{"compound": "C40 NbSi₂", "system": "dilute limit of Zr doping", "method": "DFT (r2SCAN)", "ΔH_sol(Zr on Nb site) [eV]": -1.41, "Nb-site substitutional solution enthalpy of Zr at solute saturation [eV]": 0.56, "Zr_Nb defect relaxation volume ΔV_rel [Å³]": 5.4, "Zr–vacancy binding energy for Zr on the Nb site [eV]": 0.11}